Calculated properties

optPBE-vdW run on Nb3RuCN3 [Pm] finished: volume = 11 Å³ per atom
DFT (PBEsol) run on TaTiC2 [Pmmn] finished: electron-phonon coupling constant λ = 0.480, electrons' mean free path at 300 K = 7.166 nm